crystal, system, functional, remark, thermodynamically stable charge state across the entire band gap of Ge [e]
regular near-interface Ge-Ge bond in a nitrided-GeO2/Ge(001) stack, "1.1 Å into the Ge from interface 2, at a site bonded to 3 Ge + 1 N", HISS, one site in one model; shallow levels aren't counted, 0.00